Simulation summary

[rVV10] SnPbSeTe in Pmn21: formation energy = -0.39 eV/atom
[vdW-DF] Hf₂ZrN in Cmmm: formation energy = -1.02 eV/atom
[LDA] Cs2TaOCl5 in I4mm: mean electronic relative permittivity = 2.935, long-wavelength refractive index (mean over directions) = 1.713, birefringence (extraordinary less ordinary index) = -0.058
[PBEsol] AgSb₃S₆ in P1̄, in the unit cell of AgBi₃S₆: density of states within about 0.2 eV of the Fermi level = 0.315 states/eV per atom
[r2SCAN] In₂S₂Te in I4₁md (remark: without LO-TO splitting): highest zone-center phonon = 343 cm-1
[PET-OMat-S (machine-learned potential)] Ba₄NiZn in P4/mmm: elastic constant C11 = 37.22 GPa, elastic constant C12 = 6.51 GPa, elastic constant C13 = 6.65 GPa, elastic constant C33 = 25.82 GPa, elastic constant C44 = -0.33 GPa
[PET-OMat-S (machine-learned potential)] Au₂CrInO₄ in C2/m (remark: not the ground state): shear modulus (Hill average) = 38.80 GPa, Young's modulus (Hill average) = 106.0 GPa, highest zone-centre vibration of the computed cell = 636.8 cm⁻¹, Poisson's ratio (Hill average) = 0.365, longitudinal speed of sound in a polycrystal = 4.436 km/s, transverse speed of sound in a polycrystal = 2.043 km/s
[PBEsol] MgSiO3 in Ibam: static dielectric constant = 4.7 [measured: MgSiO3 (enstatite, Pbca): static permittivity 8.23]
[DSH] K₂NaLiSe₂ in P4̄m2: calculated band gap = 4.38 eV
[PBEsol] TlSiP in R3m (remark: without LO-TO splitting): highest zone-center phonon = 457 cm-1
[HSE06] Zr₂Cd₃ in P4/nmm: calculated band gap = 0.00 eV
[N12-SX] PCl₃ in P6₃, at a pressure of 0.5 GPa: calculated smallest direct gap = 5.293 eV
[SCAN] Ta2Mo2CN3 in Pmm2: density of states within about 0.2 eV of the Fermi level = 0.340 states/eV per atom
[PBEsol] Ca₂Pd₄SiGeP₂ in Amm2: volume = 16.9 Å³/atom
[PBEsol] Li4CaSb2 in R-3m: lowest optical phonon at the zone centre (negative if imaginary) = 68.43 cm⁻¹
[PBEsol] K₃H₂F in Immm, at a pressure of 1.5 GPa: static dielectric constant = 6.4
[PBEsol] HfZr₃Mo₄N₄ in I4mm: bulk modulus = 266 GPa
[PET-OMat-S (machine-learned potential)] Mg₆AgZn in I4/mmm: lowest optical phonon at the zone centre (negative if imaginary) = 57.80 cm⁻¹
[HSEsol] Ag₄LaY in F4̄3m: volume = 21.9 Å³/atom
[PET-OMAD-S (machine-learned potential)] W3PN2 in R32: volume = 11.7 Å³/atom
[PET-OMat-S (machine-learned potential)] Cu₇Si in Fm3̄m: volume = 11.8 Å³/atom
[RPA@r2SCAN] CdPbF₆ in R3̄: formation energy = -2.09 eV/atom
[AK13] KLi₂PS₄ in I4̄2m: hole mass (harmonic mean over directions) = 1.771 m_e
[rev-vdW-DF2] TaNb2Ru3Ni3Cu3 in P-1 (remark: doubtful: it includes the strain energy of another functional's geometry): energy of mixing from NbRuNiCu and TaRuNiCu in the Pmmm structure = 0.128 meV/atom